{"formula": "P diffusion along the (112̄2)[11̄00] symmetric tilt grain boundary in hcp Ru", "xc": "DFT (PBEsol)", "remark": "the same calculation in r2SCAN missed its lab check", "ΔE_sub of P relative to the most stable P state there [eV]": 0.00, "energy of the P–vacancy complex on Ru sites above the most stable P configuration there [eV]": 1.87, "energy of the P interstitial/interstitialcy relative to the lowest-energy P configuration there [eV]": 0.58}